Computed values

unsupported (112) nanosheet comprising 8 cationic layers of t-HfO$_{2}$ (P42/nmc), indexed with a = 3.6 Å, b = 3.6 Å, c = 5.2 Å, coverage of 1 HF per 36 Å² on each surface by r2SCAN+rVV10 (remark: not checked against measurements; it may have no barrier to the lower form; only metastable) → bond length averaged over surface fluorine atoms attached to 1 cation 1.93 angstrom, average net Bader charge of F with 1 cation neighbor at the surface -0.72 e, avg. bond length of surface O (CN = 3) 2.08 angstrom, mean Bader charge q$_{B}$ of μ_3-O at the surface -1.30 e, ⟨M–OH⟩ bond length for surface OH on 1 metal center 1.91 angstrom, avg. OH Bader charge (at the surface, bound to 1 cation) -0.59 e
freestanding Hf$_{0.5}$Zr$_{0.5}$O$_{2}$ membrane with (101) faces and 6 cation layers, derived from the polar oIII polymorph (Pca2_1), polar c axis, alternating Hf/Zr planes, 1 × (F⁻ added to the positive face, O → F on the negative face) per 37 Å² surface cell by r2SCAN+rVV10 (remark: not checked against measurements) → mean bond length of F bound to 1 cation (at the polarization's positive face) 1.93 Å, mean Bader charge of F bound to 1 cation (at the polarization's positive face) -0.73 e, mean cation–O bond length for 2-coordinate O on the positively polarized surface 2.01 angstrom, mean Bader charge q$_{B}$ of μ_2-O at the surface on the positive side of the polarization -1.27 e, mean cation–O bond length for 3-coordinate O on the positively polarized surface 2.13 angstrom, mean Bader charge q$_{B}$ of μ_3-O at the surface on the positive side of the polarization -1.31 e
freestanding ZrO$_{2}$ membrane with (111) faces and 8 cation layers, derived from the polar oIII polymorph (Pca2_1), c as the polar axis, 4 O removed from each side per 46 Å² cell, 2 F added for every O removed by r2SCAN+rVV10 (remark: not checked against measurements) → mean bond length of F bound to 1 cation (at the polarization's negative face) 1.88 Å, mean Bader charge of F bound to 1 cation (at the polarization's negative face) -0.65 e, average bond length of 2-fold coordinated F at the negative polar surface 2.15 angstrom, average partial charge (Bader) of F with cation coordination number 2 at the negative polar surface -0.74 e, average bond length of 3-fold coordinated F at the negative polar surface 2.25 angstrom, average partial charge (Bader) of F with cation coordination number 3 at the negative polar surface -0.79 e